Calculated properties

Within r2SCAN, a neutral tungsten-on-aluminum antisite (WAl) (next to 8 Al, 1 Ti and 3 W) in TiWAl6 in C2/m (24-atom host supercell) is found to have a density of states within about 0.4 eV of the Fermi energy of 0.447 states/eV per atom.
Within LDA, a neutral missing tellurium atom (VTe) (next to 3 Nb) in NbWTe4 in P-6m2 (24-atom host supercell) is found to have a density of states within about 0.4 eV of the Fermi energy of 0.270 states/eV per atom.